Q: What does PBEsol give for MnSc2Mg2S6 (space group No. 12) (remark: doubtful: the gap is so narrow that the bands may be inverted)?
A: The mean electron effective mass is 0.53 m_e.

Task: estimate the MS2 result for MoWO6 (space group No. 160) (biaxially strained by -1.5% in the (0001) plane, cell otherwise fixed).
Answer: mean electron effective mass 0.75 m_e

Q: What does HSE06 give for MgCd5SeTe5 (space group P3m1)?
A: The mean electron effective mass is 0.12 m_e.

Task: estimate the PBEsol result for scheelite lutetium orthovanadate ([001], [100] shear strain component = +0.75%) (remark: doubtful: the differences between the cells may be largely numerical noise or rounding).
Answer: mean electron effective mass 2.07 m_e

Task: estimate the r2SCAN result for KSnAs (space group P63mc) (-1% biaxial strain in the (10-10) plane).
Answer: mean electron effective mass 0.11 m_e

Task: estimate the PBEsol result for strontium nickelate (space group No. 186) (biaxially strained by -2.25% in the (11-20) plane, cell otherwise fixed) (remark: doubtful).
Answer: mean electron effective mass 1.18 m_e

Task: estimate the r2SCAN result for K3NaNb4O12 (space group Im-3m) (-3.6% biaxial strain in the (111) plane) (remark: doubtful: the result may have an error that comes from the set-up or the analysis).
Answer: mean electron effective mass 0.41 m_e

Task: estimate the HSE06 result for Cd3MgS2Te2 (space group R3m).
Answer: mean electron effective mass 0.16 m_e